Computed values

ordered Ga0.8Al0.2P (#160) by PBE (remark: doubtful) -> electron effective mass 0.37 electron masses
YTaO4 (P-4m2) by LDA (remark: doubtful) -> electron effective mass 0.67 electron masses
lanthanum yttrium lutetium oxide (La2YLuO6) (#156), under uniaxial strain of +1% in the [0001] direction by AM05 -> electron effective mass 1.05 electron masses
In2GeSiO7 (#8), (001) in-plane biaxial strain of -2% by PBE+D3 -> electron effective mass 0.30 electron masses
indium selenide (InSe), sheet, +2.4% in-plane uniaxial strain perpendicular to the shortest lattice vector by PBE -> electron effective mass 0.18 electron masses
calcium tantalum oxide (Ca2Ta2O7) (#227) by PBE -> electron effective mass 0.72 electron masses
Mg2Cd2Te3Se (C2), -0.5% biaxial strain in the (001) plane by PW91 -> electron effective mass 0.14 electron masses
CaSO4 (F-43m), +2% uniaxial strain along [111], other dimensions held by RPBE -> electron effective mass 0.70 electron masses
ordered In0.25Sc0.5Al0.25N (#115) by LDA -> electron effective mass 0.34 electron masses
magnesium zirconium oxide (Mg2Zr3O8) (#186) by PBE -> electron effective mass 1.98 electron masses
ordered Ge0.1Si0.9 (#160) by r2SCAN+rVV10 -> electron effective mass 0.26 electron masses
Al4P3As (Cm) by revPBE (remark: doubtful) -> electron effective mass 0.33 electron masses
Cd2B2O5 (#2), (010) in-plane biaxial strain of +1% by PBE+D3 -> electron effective mass 0.44 electron masses
Y2AsPO8 (#122) by LDA+U -> electron effective mass 0.92 electron masses
NaReO4 (I41/a), +3.6% biaxial strain in the (001) plane, other dimensions held by PBEsol (remark: doubtful) -> electron effective mass 3.68 electron masses
In4Al2P3As3 (P3m1) by PBE -> electron effective mass 0.05 electron masses
ordered PbS0.375Se0.625 (#6), (001) in-plane biaxial strain of -1.6% by optB88-vdW (remark: doubtful) -> electron effective mass 0.19 electron masses
AlBNAs (#187) by PBE+D3(BJ) -> electron effective mass 0.15 electron masses
SrNbAsO6 (#149) by PBE -> electron effective mass 0.66 electron masses
spinel Sn3N4 (#227) by PBEsol -> electron effective mass 0.10 electron masses
sodium gold bromide (NaAuBr2) (#166), 0.5 GPa by GLLB-SC -> electron effective mass 0.30 electron masses
PCl3 (#173) by r2SCAN+D3(BJ) (remark: doubtful) -> electron effective mass 1.19 electron masses
Cd6TeS3Se2 (Cm), +0.5% biaxial strain in the (001) plane by r2SCAN -> electron effective mass 0.12 electron masses
24R-SiC, (0001)-plane biaxial strain: +3%, cell clamped out of plane by vdW-DF -> electron effective mass 0.44 electron masses; vs expt.: unstrained SiC (alpha, wurtzite, P63mc): electron mass = 0.6 m_e (300 K)